First-principles data

Formula & Symmetry & Case & Theory & Remark & Result \\
\hline
monoclinic HfO2 & P21/c & Sc on Hf's site next to interstitial Cu, charge +2, atom: O with 1 Cu at 1.82 Å, 2 Hf at 2.16 to 2.22 Å and 1 Sc at 2.23 Å, 1.8 Å from the defect & HSE06 ΔSCF on r2SCAN geometries & such values missed their lab check & O 1s BE shift referenced to the same crystallographic site in the pristine host 1.24 eV; ΔE$_{B}$(O 1s) relative to the perfect-crystal O site average 0.98 eV \\
amorphous Al2O3 on amorphous InGaZnO4 & - & O atom (bonded to 2 Ga at 1.89 to 1.97 Å and 1 Zn at 2.03 Å; 2.3 Å from the defect's centre; 2.3 Å into the amorphous InGaZnO4 from the interface) at N on O's site with added H (charge 0; 0.7 Å into the amorphous InGaZnO4 from the interface) in a stack & r2SCAN ΔSCF on HSE06 geometries & atoms' shifts narrowly missed their lab check; one small model of the interface; includes a wider rearrangement of the stack & change in the same atom's O 1s binding energy on introducing the defect -0.33 eV \\
non-crystalline Ga-Zn oxide of metal composition Ga:Zn = 1:1 & - & O atom (neighbours Ga at 1.83 Å (which has 4 O), Ga at 1.87 Å (4 O), Zn at 1.93 Å (3 O); 2.88 Å from the defect) at an O vacancy holding two H (charge 0; as two H on metals; the missing O was bonded to 2 Ga and 1 Zn; nearest metals Ga at 1.8 Å, Ga at 2.1 Å, Zn at 2.1 Å, Ga at 3.5 Å and Zn at 3.7 Å) & LAK ΔSCF on r2SCAN geometries & not checked against measurements; a learned potential made the glass & core-electron binding energy shift ΔCEBE of O 1s from the O mean in the defect-free film 0.45 eV \\
non-crystalline In-Zn oxide of metal composition In:Zn = 5:1 & - & O atom (neighbours In at 2.07 Å (which has 5 O), In at 2.09 Å (5 O), In at 2.12 Å (5 O)), pristine structure from quench run 7 & LAK ΔSCF on r2SCAN geometries & not checked against measurements; a learned potential made the glass & core-electron binding energy shift ΔCEBE of O 1s from the O mean in the defect-free film 0.19 eV \\
bilayer of a-ZrO$_{2}$ on top of a-Al$_{2}$O$_{3}$ & - & O atom (bonded to 4 Zr at 2.06 to 2.38 Å; 3.3 Å from the defect's centre; 2.6 Å into the amorphous ZrO2 from the interface) at interstitial H (charge +1; 2.4 Å into the amorphous ZrO2 from the interface) in a stack & HSE06 ΔSCF & atoms' shifts narrowly missed their lab check; one small model of the interface & O 1s core-level shift with respect to the mean binding energy in the interior of a-ZrO$_{2}$ without the defect 0.95 eV \\
non-crystalline In-Zn oxide of metal composition In:Zn = 1:3 & - & O atom (neighbours Zn at 1.95 Å (which has 4 O), Zn at 2.12 Å (4 O), In at 2.19 Å (5 O), In at 2.35 Å (6 O); 2.2 Å from the defect) at an O vacancy (charge +2; the missing O was bonded to 1 In and 4 Zn; nearest metals Zn at 2.0 Å, Zn at 2.1 Å, Zn at 2.3 Å, In at 2.4 Å and Zn at 3.0 Å) & HSE06 ΔSCF on r2SCAN geometries & not checked against measurements; a learned potential made the glass; includes a lasting rearrangement of the glass; without the cell's charged background, about 0.2 eV higher per unit of positive charge & core-electron binding energy shift ΔCEBE of O 1s from the O mean in the defect-free film 0.08 eV \\
Al$_{2}$O$_{3}$/Si(001) interface & - & O atom (bonded to 3 Al at 1.79 to 1.94 Å; 6.4 Å from the defect's centre; 2.8 Å into the amorphous Al2O3 from the interface) at an O vacancy with added 2 H (charge 0; 0.2 Å into the Si from the interface) in a stack & r2SCAN ΔSCF on HSE06 geometries & atoms' shifts narrowly missed their lab check; one small model of the interface; includes a wider rearrangement of the stack & change in the same atom's O 1s binding energy on introducing the defect 0.07 eV \\
wurtzite AlN & P63mc & Hf on Al's site next to O on N's site, charge 0, atom: O with 3 Al at 1.79 to 2.03 Å and 1 Hf at 2.11 Å, part of the defect & r2SCAN ΔSCF & such values missed their lab check & O 1s binding energy minus that of oxygen substituting for nitrogen in charge state +1 -2.28 eV; initial-state term of ΔE$_{B}$(O 1s) (reference: O on the N site, defect charge +1) -2.29 eV; final-state contribution to the O 1s core-level shift relative to O on the N site in charge state +1 0.01 eV \\
non-crystalline In-Zn oxide of metal composition In:Zn = 1:5 & - & O atom (of a hydroxyl; neighbours Zn at 1.99 Å (which has 4 O), Zn at 2.04 Å (4 O), Zn at 2.16 Å (5 O); H at 1.024 Å; 1.02 Å from the defect) at interstitial H (charge +1; as a hydroxyl; nearest metals Zn at 2.2 Å, Zn at 2.4 Å, Zn at 2.5 Å, Zn at 2.6 Å and Zn at 3.0 Å) & HSE06 ΔSCF on r2SCAN geometries & a learned potential made the glass; includes a lasting rearrangement of the glass; without the cell's charged background, about 0.2 eV higher per unit of positive charge & core-electron binding energy shift ΔCEBE of O 1s from the O mean in the defect-free film 1.26 eV \\
hydroxylated hexagonal La$_{2}$O$_{3}$(0001) with a surface OH concentration of 10.0 × 10¹⁴ cm⁻² & - & surface O atom (bonded to H and 2 La; 0.2 Å above the adsorbate-free surface's top heavy atom) beside reacted XeF2 (split into Xe (with no bond to the surface) and 2 × F (on La)), coverage 0.83 × 10¹⁴ cm⁻² & r2SCAN ΔSCF on r2SCAN+rVV10 geometries & its lab check passed, but had no case like this; one of several forms of this termination; the surface is metastable, as it has a lower form; the substrate's O line converged slowly; other products may be lower; a little less sure, as it converged slowly & O 1s binding energy shift relative to the substrate peak 2.02 eV; ΔBE_final(O 1s) vs. substrate peak 1.43 eV \\
unpassivated diamond (100) 2×1 with symmetric dimers & - & O atom (bonded to Mo, and to C of the surface) of intact adsorbed MoO2Cl2, coverage 0.99 × 10¹⁴ cm⁻² & r2SCAN ΔSCF on r2SCAN+rVV10 geometries & not checked against measurements; partly dissociated, with a bond stretched by over 18% & O 1s core-electron binding energy shift (ΔCEBE) relative to O bound to Mo in an isolated MoO$_{2}$Cl$_{2}$ molecule -1.40 eV; O 1s BE shift, initial-state part (reference: O bonded to Mo in gas-phase MoO$_{2}$Cl$_{2}$) -0.15 eV; screening contribution to the O 1s binding energy shift with respect to O bound to Mo in gaseous MoO$_{2}$Cl$_{2}$ -1.25 eV \\
bilayer of a-HfO$_{2}$ on top of a-InGa$_{3}$Zn$_{2}$O$_{8}$ & - & O atom (bonded to 1 Zn at 2.08 Å, 1 Hf at 2.15 Å and 1 In at 2.20 Å; 4.5 Å from the defect's centre; 1.9 Å into the amorphous InGa3Zn2O8 from the interface) at an O vacancy (charge +2; 2.0 Å into the amorphous HfO2 from the interface) in a stack & HSE06 ΔSCF & atoms' shifts narrowly missed their lab check; one small model of the interface & O 1s core-level shift with respect to the mean binding energy in the interior of a-InGa$_{3}$Zn$_{2}$O$_{8}$ without the defect -0.13 eV \\